Calculations on Ga_Hf–C_O in HZO (Pc) (polar orthorhombic phase, Hf and Zr in alternate (001) planes, charge 0, spin 1/2, on the O site with 2 Hf and 1 Zr at a mean 2.11 Å, about C1 symmetry, nucleus: Zr with 7 O at 2.08 to 2.24 Å, 3.1 Å from the atom with the most spin) with PBEsol on HSE06 geometries (remark: this charge is never the stable one) yield a ⁹¹Zr quadrupole coupling constant CQ of -34.9 MHz and a N↑ − N↓ in the atom's Voronoi cell of 0.014 electrons.